{"formula": "NbWTe3S", "case": "sheet", "xc": "r2SCAN", "calculated bandgap energy [eV]": 0.0}